CsRb2BiF6 (space group R3), +1% biaxial strain in the (0001) plane by r2SCAN => cell parameter a 7.017 Å, cell parameter along the c axis 16.48 Å, density ρ 4.444 g/cc, average nearest-neighbor distance ⟨d_NN⟩ 2.438 Å, distance from fluorine to the closest atom in its first coordination shell 2.202 Å, longest F–X distance (X = first-shell neighbor) 2.342 Å
In4PAsSb2 (space group R3m, no. 160) by r2SCAN => cell parameter a 4.444 Å, cell parameter along the c axis 43.61 Å, density ρ 5.401 g/cc, average nearest-neighbor distance ⟨d_NN⟩ 2.677 Å
Pb3Ge5 (space group Amm2), +0.75% biaxial strain in the (010) plane by r2SCAN => cell parameter a 4.392 Å, b-axis lattice constant 8.552 Å, cell parameter along the c axis 12.68 Å, density ρ 6.864 g/cc, average nearest-neighbor distance ⟨d_NN⟩ 2.609 Å, distance from lead to the closest atom in its first coordination shell 2.697 Å
Sn3S5Se (space group Cm, no. 8) by r2SCAN+D3(BJ) => cell parameter a 13.62 Å, b-axis lattice constant 3.688 Å, cell parameter along the c axis 8.772 Å, density ρ 4.653 g/cc, average nearest-neighbor distance ⟨d_NN⟩ 2.579 Å, angle β between the conventional lattice vectors a and c 105.4 °
Al2InP3 (space group I-4m2, no. 119), pressurized to 4 GPa by r2SCAN => cell parameter a 3.909 Å, cell parameter along the c axis 16.59 Å, density ρ 3.427 g/cc, average nearest-neighbor distance ⟨d_NN⟩ 2.369 Å, distance from phosphorus to the closest atom in its first coordination shell 2.341 Å, longest P–X distance (X = first-shell neighbor) 2.492 Å
Cd6S5Se (space group P31m, no. 157) by HSE06 => cell parameter a 7.272 Å, cell parameter along the c axis 6.826 Å, density ρ 4.854 g/cc, average nearest-neighbor distance ⟨d_NN⟩ 2.557 Å, average distance from S to its 4 nearest neighbors 2.552 Å
Nb5Pd (space group Cmmm), -2% biaxial strain in the (010) plane by r2SCAN => cell parameter a 4.566 Å, b-axis lattice constant 13.81 Å, cell parameter along the c axis 3.254 Å, density ρ 9.244 g/cc, average nearest-neighbor distance ⟨d_NN⟩ 2.787 Å, distance from niobium to the closest atom in its first coordination shell 2.771 Å
Al3PAsSb (space group Cm, no. 8), pressurized to 1.5 GPa by r2SCAN => cell parameter a 13.44 Å, b-axis lattice constant 4.054 Å, cell parameter along the c axis 5.729 Å, density ρ 3.628 g/cc, average nearest-neighbor distance ⟨d_NN⟩ 2.424 Å, distance from arsenic to the closest atom in its first coordination shell 2.446 Å